PBEsol gives gallium monophosphide (GaP) (space group R3̄m) (-1% (112̄0) biaxial strain) a c-axis lattice parameter of 18.88 Å, a crystal density of 4.203 g cm⁻³, an average nearest-neighbor distance ⟨d_NN⟩ of 2.273 Å, a minimum distance from Ga to its nearest neighbors of 2.352 Å, a longest center-to-vertex distance in the Ga coordination polyhedron of 2.427 Å and an ε_zz (z normal to the (112̄0) plane) of 0.527 %. Experiment gives unstrained GaP (cubic, F-43m) a density of 4.138 g/cm³ (300 K).
r2SCAN+SOC gives YSi₃ (space group Pm3̄m) (under 10 GPa pressure) an atomic volume of 16.0 Å³/atom.